Calculated properties

With r²SCAN, we obtain for CaLaPt2Si2 (space group P-3m1) a C_abs/V of a small sphere in water (400–700 nm) of 26 μm²/μm³ and a C_abs/V of a small sphere in water (700–1350 nm) of 7.0 μm²/μm³.
Calculations on SrPtSn4 (space group Cmcm, #63) with r²SCAN yield a C_abs/V of a small sphere in water (400–700 nm) of 15 μm²/μm³ and a C_abs/V of a small sphere in water (700–1350 nm) of 4.0 μm²/μm³.
Calculations on MoMn2 (space group Fd-3m, #227) with r²SCAN yield a largest local spin moment inside an integration sphere of 2.92 μ_B and an altermagnetic stabilisation energy, min E_other − min E_AM of -24 meV per magnetic atom.
With r²SCAN, we obtain for Y5NiGa2 (space group Pbam, #55) a product of resistivity and electron mean free path along the least favourable axis of 54.0 ×10⁻¹⁶ Ω m².